| Compound | Symmetry | Case | Theory | Remark | Result |
|---|---|---|---|---|---|
| tetragonal Ga2GeSe | #122 | iron at the gallium position (Fe(Ga)) | HSE06 | - | (0/-) level relative to the valence band maximum 0.61 eV; (0/-) level's depth below the conduction band minimum 0.59 eV |
| monoclinic ZrO2 | - | magnesium–lanthanum defect pair (Mg(Zr)–La(Zr)) | r²SCAN | the host may rearrange around La_Zr–Mg_Zr(0); the host may rearrange around La_Zr–Mg_Zr(-1) | (0/-) level relative to the valence band maximum 0.36 eV |